Calculated properties

When the (11-20) KHS surface [R3m] (4.9 Å film) is calculated with r2SCAN meta-GGA, the E_surf is 0.2 J/m².

We ran HSE06 hybrid DFT on the (11-20) Sc2SbTe surface [P6_3/mmc] (10.2 Å film) (remark: doubtful: it includes the strain energy of another functional's geometry) and found that its E_surf is 0.9 J/m².

When the (0 1 0) ordered GaP0.5As0.5 surface [P2_1/m] (5.9 Å film) is calculated with HSE12 (remark: doubtful: it includes the strain energy of another functional's geometry), the E_surf is 0.9 J/m².

We ran PET-MAD-S 1.6 (machine-learned potential) on the (0 1 0) Mo2Si3C5 surface [Imm2] (22.9 Å film) and found that its E_surf is 1.8 J/m².

We ran HSE06 hybrid DFT on the (1 1 0) Pd2Au3CuSn6 surface [C2/m] (12.3 Å film) (remark: doubtful: it includes the strain energy of another functional's geometry) and found that its E_surf is 0.8 J/m².

We ran DFT (PBEsol) on the (110) surface of BaAs2Te2Se6 [P-1] (8.6 Å film) and found that its E_surf is 0.2 J/m².

We ran TM on the (0 0 1) Pd3CuZn surface [Cmcm] (8.1 Å film) (remark: doubtful: it includes the strain energy of another functional's geometry) and found that its E_surf is 2.0 J/m².

When the (1 0 1) MnFe2F8 surface [I-42m] (4.3 Å film) is calculated with r2SCAN meta-GGA (remark: not the ground state), the E_surf is 0.5 J/m².

We ran CHGNet 0.3.0 (machine-learned potential) on the (0 1 0) Na3ErCl6 surface [P2_1/c] (3.6 Å film) and found that its E_surf is 0.3 J/m².

We ran DFT-LDA on the (101) surface of SrRh2Sn2 [I4/mmm] (8.2 Å film) (remark: doubtful: it includes the strain energy of another functional's geometry) and found that its E_surf is 1.4 J/m².

When the (11-20) CoPdNi2 surface [P3m1] (5.1 Å film) is calculated with MACE-MPA-0 (machine-learned potential), the E_surf is 1.9 J/m².

We ran mBEEF on the (0 1 0) Ga6P5Sb surface [Cm] (11.7 Å film) (remark: doubtful: it includes the strain energy of another functional's geometry) and found that its E_surf is 0.9 J/m².